PBE+D4 run on InGaNAs (space group Pm), -0.5% uniaxial strain along [010] finished: density of states N(E) averaged over approximately EF ± 0.2 eV = 0.109 states/eV per atom
GGA-PBEsol run on Au3CdPb (space group No. 156), uniaxial strain ε = -0.5% along [11-20] finished: density of states N(E) averaged over approximately EF ± 0.2 eV = 0.293 states/eV per atom, strain energy = 0.016 meV atom⁻¹, uniaxial stress (+ tensile, − compressive) = -0.045 GPa
GGA-PBEsol run on VSSe, sheet finished: density of states N(E) averaged over approximately EF ± 0.2 eV = 0.663 states/eV per atom, spin polarisation of the electronic states near the Fermi level = -6.74 %, largest atomic spin magnetic moment = 0.457 Bohr magnetons
WC run on FeCoPd (space group I4mm) finished: density of states N(E) averaged over approximately EF ± 0.2 eV = 0.842 states/eV per atom, ⟨vF⟩ = 3.201 10⁵ m/s, spin polarisation of the electronic states near the Fermi level = -60.22 %, largest atomic spin magnetic moment = 2.752 Bohr magnetons
GGA-PBEsol run on FeB-type YNi, under biaxial strain of +1.6% in the (001) plane finished: density of states N(E) averaged over approximately EF ± 0.2 eV = 0.748 states/eV per atom, strain energy = 3.294 meV atom⁻¹, direction-averaged in-plane stress σip (positive for tension) = 1.657 GPa
GGA-PBEsol run on Hf2Ti3N5 (space group No. 139) finished: density of states N(E) averaged over approximately EF ± 0.2 eV = 0.400 states/eV per atom
revPBE run on RuCoNiSi6 (space group No. 156), +1.8% shear, axes [1-100] and [11-20] finished: density of states N(E) averaged over approximately EF ± 0.2 eV = 0.375 states/eV per atom
r²SCAN run on Heusler FeCo2In (remark: doubtful) finished: density of states N(E) averaged over approximately EF ± 0.2 eV = 0.522 states/eV per atom, spin polarisation of the electronic states near the Fermi level = -35.86 %
MS2 run on Si5CGe4 (space group No. 160), uniaxial strain ε = -1% along [0001] finished: density of states N(E) averaged over approximately EF ± 0.2 eV = 0.039 states/eV per atom
GGA-PBE run on FeSe, sheet, -1% uniaxial strain along the shortest lattice vector (remark: doubtful) finished: density of states N(E) averaged over approximately EF ± 0.2 eV = 0.726 states/eV per atom, strain energy = 0.540 meV atom⁻¹, uniaxial membrane stress (negative in compression) = -0.498 N/m
MS2 run on CuInSn (space group No. 107), under an applied pressure of 3 GPa (remark: doubtful) finished: density of states N(E) averaged over approximately EF ± 0.2 eV = 0.457 states/eV per atom, ⟨vF⟩ = 9.687 10⁵ m/s
DFT-LDA run on AuInSn (space group I4mm) finished: density of states N(E) averaged over approximately EF ± 0.2 eV = 0.503 states/eV per atom